DFT results

Ru5CoAl6 (P4/mmm), neutral Ru vacancy defect (site 1 of 3), 24-atom cell, chemical potentials of the pure elements
functional: DFT (r2SCAN)
ΔEf: 1.5 eV

BaSr3Sb2O (I4mm), (100) surface, 12.4 Å film
functional: DFT (LDA)
workfunction: 3.0 eV

Sr3Cu2O5 (Immm), (010) surface, 7.8 Å film
functional: GAM
ionization potential (IP): 3.7 eV

NbPt6In (P4/mmm), Sc substituting for Nb, 1/4 substitution
functional: DFT-PBEsol
substitution energy E_sub: -1.7 eV

Mg2CdZnSe4 (I-42m), (100) surface, 5.9 Å film
functional: hybrid DFT (HSE06)
CBM depth below vacuum: 4.9 eV

Fe6Co2PdPtNi6 (Fmm2)
functional: DFT (r2SCAN)
average volume per atom: 12 Å³ per atom

MnCo3Ga2 (Cmmm), (010) surface plane, t_film = 11.9 Å
functional: hybrid DFT (HSE06)
remark: doubtful: it includes the strain energy of another functional's geometry
specific surface energy: 1.0 J m-2

BaAgPb (Cmcm)
functional: DFT-PBEsol
density of electronic states g(E) within roughly 0.4 eV on either side of the Fermi level: 0.886 states/eV per atom

Sc5Ag4In (P4/mmm), (110) surface plane, t_film = 9.6 Å
functional: DFT (LDA)
remark: doubtful: it includes the strain energy of another functional's geometry
specific surface energy: 1.4 J m-2

HfTi2Al2, (100) film, about 7 Å thick (on the ordered crystal's own axes)
functional: MS1
density of electronic states g(E) within roughly 0.2 eV on either side of the Fermi level: 1.058 states/eV per atom

Mn3FeNi12 (Cmmm), neutral Mn vacancy defect (site 1 of 2), supercell of 32 atoms
functional: hybrid DFT (HSE06)
density of electronic states g(E) within roughly 0.4 eV on either side of the Fermi level: 0.343 states/eV per atom
spin polarization near the Fermi level: -41.48 %
net spin magnetic moment per cell: 41.6 μ_B
maximum local spin moment: 3.947 μ_B

Mg2NbRh4In (P4/mmm), Ga substituting for In, 1/4 substitution
functional: DFT (r2SCAN)
length of lattice vector a: 4.369 Å
c: 6.367 Å
mean distance between the dopant and its 14 nearest neighbours: 2.862 Å
relative variation of the volume per atom: -1.357 %

Sr2Mg5In3 (P-4m2), neutral In-on-Sr antisite, supercell of 30 atoms
functional: SG4
density of electronic states g(E) within roughly 0.4 eV on either side of the Fermi level: 0.470 states/eV per atom

WPd3Cu2 (P4/mmm), (110) surface, 3.9 Å film
functional: EAM (force field)
specific surface energy: 1.8 J m-2

LaNiO3 (R-3c)
functional: hybrid DFT (HSE06)
density of electronic states g(E) within roughly 0.4 eV on either side of the Fermi level: 0.211 states/eV per atom

MgHf2Ni4Al (P-3m1)
functional: SevenNet-l3i5 (machine-learned potential)
K0: 153 GPa

ordered Cd0.5Zn0.5O (Cmc21), (110) surface plane, t_film = 9.1 Å
functional: DFT-PBEsol
remark: doubtful: the cells may differ in a second way, such as a distortion that only some of them made, so their differences needn't come from the stated change
ionization potential (IP): 5.7 eV

CsK4CuO2Se (P4/mmm), F substituting for O, 1/8 substitution
functional: DFT (r2SCAN)
substitution energy E_sub: -0.4 eV

MgLa2CoO6 (R-3), Ir substituting for Co, 1/4 substitution
functional: DFT-PBEsol
density of electronic states g(E) within roughly 0.4 eV on either side of the Fermi level: 0.422 states/eV per atom
spin polarization near the Fermi level: -63.23 %
net spin magnetic moment per cell: 4 μ_B
maximum local spin moment: 0.868 μ_B

brookite (TiO2), (010) surface plane, t_film = 13.8 Å
functional: DFT (LDA)
ionization potential (IP): 8.0 eV
experimental value: TiO2 (anatase, I41/amd): ionisation energy = 7.3 eV (valence band maximum relative to vacuum)

CsClF2 (C2/m), Se substituting for Cl, 1/8 substitution
functional: hybrid DFT (HSE06)
substitution energy E_sub: 0.2 eV

Ru2Ir3Zn (P4/mmm), (110) surface plane, t_film = 3.8 Å
functional: hybrid DFT (HSE06)
theoretical band gap: 0.0 eV

MgHg4Se3STe (C2221)
functional: SevenNet-0+D3(BJ) (machine-learned potential)
E_f: -0.4 eV atom⁻¹

B3N2As (P3m1), neutral B vacancy (site 3 of 6), 48-atom cell, from the pure elements
functional: hybrid DFT (HSE06)
remark: doubtful: it includes the strain energy of another functional's geometry
ΔEf: -2.9 eV